Calculated properties

1. clean Co(0001) surface, surface Co atom (bonded to 9 Co, and to Br of the adsorbate; 0.1 Å above the adsorbate-free surface's top heavy atom; one of 6 alike) beside reacted Br2 (split into 2 × Br (on Co)), coverage 1.19 per nm²: RPBE ΔSCF on r2SCAN+rVV10 geometries (remark: other products may be lower; about the mean of a spin-split line) binding energy offset of the cobalt 2p3/2 photoemission peak from the substrate's own peak -0.20 eV